Calculated properties

Q: What does r2SCAN+rVV10 give for polar orthorhombic (Pca21) Hf0.25Zr0.75O2 with Sc on 6.25% of the cation sites and compensating vacancies on 1.56% of the O sites (stress-free, one quasi-random Zr23Hf7Sc2O63 cell, uniform polarization reversal with the polar and spacer layers swapping roles)?
A: The V‡ per cation site is 33.71 Å3 and the theoretical band gap (at the transition state) is 4.33 eV.

Q: What does r2SCAN+rVV10 give for lithium and vanadium co-doped AlN, rocksalt phase, at 12.5% and 12.5% of the cation sites, respectively (unstressed, disorder represented by a single Al36Li6V6N48 quasirandom cell)?
A: The cell volume per cation is 16.74 Å3.

Q: What does r2SCAN+rVV10 give for Hf0.5Zr0.5O2:(Y,W) in the polar Pca2₁ phase, on 6.25% and 3.12% of cation sites respectively (fully relaxed, one Zr15Hf14Y2WO64 SQS, uniform shift-across (SA) switching path through Pbcm, O passing through the cation planes)?
A: The V‡ per cation site is 32.94 Å3 and the theoretical band gap (at the transition state) is 2.90 eV.

Task: estimate the r2SCAN+rVV10 result for polar o-ZrO2 with 6.25% of the cations replaced by Ca and 3.12% of the O sites left vacant as compensation ((001)-oriented film at +2% epitaxial strain, biaxial, one Zr30Ca2O62 special quasirandom structure, uniform switching in which polar layers become spacers and vice versa) (remark: the polar phase is strongly distorted).
Answer: V‡ per cation site 35.07 Å3 and theoretical band gap (at the transition state) 4.13 eV

Task: estimate the r2SCAN+rVV10 result for wurtzite ZnS with Mg on 25% of the cation sites (stress-free, one quasi-random Zn36Mg12S48 cell, lowest unconstrained path found for polarization reversal in 48 formula units).
Answer: V‡ per cation site 41.14 Å3, c/a ratio at the transition state 1.630 and theoretical band gap (at the transition state) 2.91 eV

Task: estimate the r2SCAN+rVV10 result for Ga-doped antipolar orthorhombic Pbca Hf0.5Zr0.5O2 with 12.5% Ga on the cation sites and 3.12% charge-compensating O vacancies on the O sites (0% biaxial strain relative to the polar phase's (001) plane, lowest-energy orientation for this phase, one Hf14Zr14Ga4O62 SQS cell).
Answer: cell volume per cation 33.07 Å3 and average in-plane normal stress, (σ_1 + σ_2)/2, tension positive 3.1 GPa

Task: estimate the r2SCAN+rVV10 result for h-BN-like GaN with 16.7% In substitution on the cation sublattice, layers constrained to be planar (Ga40In8N48 SQS supercell, one configuration, coherent with wurtzite (0001) at +1% biaxial strain).
Answer: cell volume per cation 23.40 Å3, c/a lattice parameter ratio 1.547 and average in-plane normal stress, (σ_1 + σ_2)/2, tension positive -12.4 GPa

Q: What does r2SCAN+rVV10 give for non-polar orthorhombic (Pbcn) Hf0.5Zr0.5O2 with Mg on 6.25% of the cation sites and W on 6.25% of the cation sites (stress-free, one quasi-random Hf14Zr14Mg2W2O64 cell)?
A: The cell volume per cation is 36.23 Å3.

Task: estimate the r2SCAN+rVV10 result for polar o-ZrO2 with 6.25% of the cations replaced by Ba and 3.12% of the O sites left vacant as compensation (biaxially strained (+2%) (111) film, single Zr30Ba2O62 SQS, coherent polarization reversal, O-crossing path through Pbcm (cation planes traversed)) (remark: the polar phase is strongly distorted).
Answer: V‡ per cation site 34.88 Å3 and theoretical band gap (at the transition state) 3.80 eV

Task: estimate the r2SCAN+rVV10 result for wurtzite GaN with Zn on 37.5% of the cation sites and Mo on 12.5% of the cation sites (stress-free, one quasi-random Ga24Zn18Mo6N48 cell).
Answer: cell volume per cation 23.68 Å3, c/a lattice parameter ratio 1.618, average internal cell parameter u, in units of c 0.3782 and overall spin moment of the cell obtained from a parallel-spin initial guess 1 Bohr magnetons

Task: estimate the r2SCAN+rVV10 result for Ti-alloyed polar Pca2₁ Hf0.5Zr0.5O2 with Ti on 12.5% of cation sites ((111) film, 0% biaxial strain, Hf14Zr14Ti4O64 SQS cell, homogeneous polarization switching via the tetragonal phase) (remark: the tetragonal structure is distorted).
Answer: V‡ per cation site 33.34 Å3 and theoretical band gap (at the transition state) 3.39 eV

Q: What does r2SCAN+rVV10 give for Pca2₁ Hf0.5Zr0.5O2 with 6.25% Sc on cation sites and 3.12% Cl on anion sites (zero stress, single Hf15Zr15Sc2O62Cl2 SQS cell, homogeneous polarization switching with polar and spacer layers interchanged)?
A: The V‡ per cation site is 35.95 Å3 and the theoretical band gap (at the transition state) is 4.81 eV.

Task: estimate the r2SCAN+rVV10 result for Ca-doped antipolar orthorhombic Pbca HfO2 with 6.25% Ca on the cation sites and 3.12% charge-compensating O vacancies on the O sites (-2% biaxial strain relative to the polar phase's (111) plane, lowest-energy orientation for this phase, one Hf30Ca2O62 SQS cell).
Answer: cell volume per cation 32.75 Å3 and average in-plane normal stress, (σ_1 + σ_2)/2, tension positive -6.1 GPa

Q: What does r2SCAN+rVV10 give for O-deficient antipolar orthorhombic (Pbca) Hf0.5Zr0.5O2 with 3.12% of the O sites vacant, uncompensated (0% biaxial strain relative to the polar phase's (111) plane, lowest-energy orientation for this phase, one Hf16Zr16O62 SQS cell)?
A: The cell volume per cation is 33.22 Å3 and the average in-plane normal stress, (σ_1 + σ_2)/2, tension positive is 0.9 GPa.

Task: estimate the r2SCAN+rVV10 result for ZrO2:(Al,W) in the polar Pca2₁ phase, on 6.25% and 3.12% of cation sites respectively (stress-free, one Zr29Al2WO64 SQS, homogeneous ferroelectric reversal along the tetragonal-mediated path) (remark: the tetragonal structure is distorted).
Answer: V‡ per cation site 33.79 Å3 and theoretical band gap (at the transition state) 3.12 eV

Q: What does r2SCAN+rVV10 give for non-polar orthorhombic (Pbcn) HfO2 with Sr on 6.25% of the cation sites and Nb on 12.5% of the cation sites (stress-free, one quasi-random Hf26Nb4Sr2O64 cell)?
A: The cell volume per cation is 36.10 Å3.

Task: estimate the r2SCAN+rVV10 result for w-ZnO:Ca with Ca at 25% of cation sites ((0001) film, ε_xx = ε_yy = +2%, single SQS cell (Zn36Ca12O48)).
Answer: cell volume per cation 25.84 Å3, c/a lattice parameter ratio 1.469, average internal cell parameter u, in units of c 0.4093 and average in-plane normal stress, (σ_1 + σ_2)/2, tension positive 2.8 GPa

Task: estimate the r2SCAN+rVV10 result for polar o-HfO2 with 6.25% of the cations replaced by Y and 1.56% of the O sites left vacant as compensation ((001)-oriented film at +2% epitaxial strain, biaxial, one Hf30Y2O63 special quasirandom structure, uniform switching in which polar layers become spacers and vice versa).
Answer: V‡ per cation site 34.74 Å3 and theoretical band gap (at the transition state) 3.89 eV

Task: estimate the r2SCAN+rVV10 result for layered hexagonal (held flat) Al0.67Sc0.33N with Mg on 4.17% of the cation sites and Hf on 4.17% of the cation sites (stress-free, one quasi-random Al28Sc16Hf2Mg2N48 cell).
Answer: cell volume per cation 22.36 Å3 and c/a lattice parameter ratio 1.247

Q: What does r2SCAN+rVV10 give for wurtzite ZnO with Zr on 4.17% of the cation sites and compensating vacancies on 4.17% of the cation sites (stress-free, one quasi-random Zn44Zr2O48 cell, lowest unconstrained path found for polarization reversal in 48 formula units)?
A: The V‡ per cation site is 24.14 Å3, the c/a ratio at the transition state is 1.581 and the theoretical band gap (at the transition state) is 1.12 eV.

Q: What does r2SCAN+rVV10 give for zinc blende AlN co-doped with 4.17% Li and 8.33% Hf on the cation sites (unstressed, disorder represented by a single Al42Hf4Li2N48 quasirandom cell)?
A: The cell volume per cation is 21.62 Å3.

Task: estimate the r2SCAN+rVV10 result for Pca2₁ Hf0.5Zr0.5O2 with 6.25% Y on cation sites and 3.12% H on anion sites (unstressed, disorder represented by a single Hf15Zr15Y2O62H2 quasirandom cell).
Answer: cell volume per cation 33.76 Å3 and mean polar off-site displacement of the anion sublattice from fluorite 0.279 angstrom

Task: estimate the r2SCAN+rVV10 result for layered hexagonal (held flat) ZnO with Sc on 8.33% of the cation sites and compensating vacancies on 4.17% of the cation sites (stress-free, one quasi-random Zn42Sc4O48 cell).
Answer: cell volume per cation 22.66 Å3 and c/a lattice parameter ratio 1.302

Q: What does r2SCAN+rVV10 give for (Si, Sn):ZrO2, antipolar orthorhombic Pbca, Si/(all cations) = 3.12%, Sn/(all cations) = 3.12% (unstressed, disorder represented by a single Zr30SiSnO64 quasirandom cell)?
A: The cell volume per cation is 33.41 Å3.